| compound | space group | case | functional | remark | result | measured |
|---|---|---|---|---|---|---|
| La2IrPt3Si4 | P-4m2 | neutral C interstitial, 40-atom cell, from the pure elements | DFT-PBEsol | - | E$_{f}$ 2.71 eV | - |
| NiTl$_{2}$OsO$_{6}$ | Fm$\bar{3}$m | In$_\text{Ni}$, 1 out of 4 | PBEsol+U | not the ground state | calculated HOMO-LUMO gap 0.000 eV | - |
| FePt$_{3}$Ni$_{2}$ | Cmmm | neutral Ni$_\text{Fe}$, 36-atom supercell, elemental reference states | PET-OMat-S (machine-learned potential) | - | E$_{f}$ 0.28 eV | - |
| K$_{2}$Pd$_{3}$Te$_{4}$ | Fmmm | - | mTASK | - | electron band mass 0.65 m0 | - |
| Hf$_{3}$Zr$_{2}$C$_{5}$ | I4/mmm | - | DFT-r2SCAN | - | density of states N(E) averaged over approximately E$_{F}$ ± 0.4 eV 0.131 states/eV per atom | - |
| Ta$_{2}$Ru$_{5}$As(100) | Pbam | film thickness 13.5 Å | PET-MAD-S 1.6 (machine-learned potential) | - | specific surface energy 2.72 J/m² | - |
| In$_{4}$Ga$_{2}$As$_{3}$Sb$_{3}$ | Pm | neutral V$_\text{As}$ (site 3 of 3), 24-atom supercell | DFT-PBEsol | - | density of states N(E) averaged over approximately E$_{F}$ ± 0.4 eV 0.184 states/eV per atom | - |
| Ti2Ag5 | I4/mmm | (110) surface, 6.1 Å film | r2SCAN+rVV10 | - | work function φ 4.18 eV | - |
| CoSb$_{2}$O$_{3}$Br$_{2}$ | - | nanosheet | DFT-HSE06 | - | ionisation energy 6.94 eV | - |
| Y2Ir3Ga | R-3m | neutral Ga vacancy, 24-atom cell | DFT-r2SCAN | doubtful: the average over energy may be far from the value at the Fermi level itself, and can even change the other way | density of states N(E) averaged over approximately E$_{F}$ ± 0.4 eV 0.636 states/eV per atom | - |
| Ti3In3Al2 | P-62m | (10-10) surface, 19.2 Å film | MS0 | doubtful: it includes the strain energy of another functional's geometry | specific surface energy 1.33 J/m² | - |
| In2Si2O7 | Fd-3m | Cu substituting for Si, 1 in 8 | vdW-DF-C09 | - | total magnetic moment per cell 1 μB; maximum local spin moment 0.386 μB | - |
| ordered Ag₂CdSiSe₀.₅S₀.₅Te₃ | #1 | - | DFT-r2SCAN | - | average volume per atom 29.5 Å³/atom | - |
| In$_{4}$N$_{3}$P | P3m1 | neutral V$_\text{In}$ (site 2 of 4), 32-atom supercell | DFT-r2SCAN | - | density of states N(E) averaged over approximately E$_{F}$ ± 0.4 eV 0.240 states/eV per atom | - |
| In2Ga3P5 | I-4m2 | (100) surface, 4.0 Å film | optB88-vdW | - | calculated band gap E$_{g}$ 1.54 eV | Ga0.6In0.4P (alloy, F-43m): optical gap = 1.85 eV (continuous film 3-3.5 nm thick on GaP(111), made by In ion implantation and annealing, optical absorption edge extrapolation) |
| Sc4Al3N7 | C2/m | Zn substituting for Al (site 1 of 2), 1 in 9 | SevenNet-0 (machine-learned potential) | - | energy of substitution 3.03 eV | - |